{"compound": "reaction Ir(acac)* → Ir* + acac* on Ir(211)", "system": "acac: acetylacetonate", "method": "harmonic transition-state theory on r²SCAN+rVV10//rev-vdW-DF2", "remark": "the same calculation in rev-vdW-DF2 missed its lab check on barriers; the saddle is mainly another motion than the bond's breaking", "log10 kf(200 °C) in s⁻¹": 5.6, "log10 kf(300 °C) in s⁻¹": 6.9, "log10 kf(400 °C) in s⁻¹": 7.8, "base-10 logarithm of the per-site reverse rate constant in s⁻¹ at 300 °C and unit coverages": 5.7}
{"compound": "gas-phase reaction SiH3F → SiHF + H2", "method": "transition-state theory on PBE0-D3(BJ) with Lindemann falloff", "remark": "the same calculation in ωB97M-V missed its lab check on main-group rates", "log10(k_uni/s⁻¹) at 300 °C, 100 Pa N2 buffer gas": -11.4}
{"compound": "missing N atom near the interface of a Si3N4 film on Si(001)", "system": "at a depth of 4.3 Å in amorphous Si3N4 from interface 2, 3-fold coordinated by Si", "method": "HISS", "remark": "one site in one model; one charge is only metastable; the same calculation in HSE06 missed its lab check", "Fermi energy relative to the Si VBM at which charge states 0 and -1 are equally stable [eV]": 1.79}
{"compound": "the Al adatom on Al-terminated L10 TiAl(001)", "system": "ideal cut, lowest-energy termination", "method": "RPBE", "remark": "not checked against measurements", "E_form^eff (T = 300 °C, vs. bulk crystal at exact stoichiometry) [eV]": 0.49}